Calculated properties

[PBEsol] CoMoSi2Zr [I-4m2], (001) biaxial strain, ε = +0.5%: density of states within about 0.2 eV of the Fermi level = 1.005 states/eV per atom, spin polarisation near the Fermi level = -26.68 %, largest spin moment on one atom = 0.689 μB, energy relative to the unstrained cell = 0.494 meV/atom, mean in-plane stress, positive in tension = 0.947 GPa
[PBE] magnesium niobate [P-421m], uniaxially strained by +0.75% along [110]: energy relative to the unstrained cell = 0.582 meV/atom, uniaxial stress, positive in tension = 2.412 GPa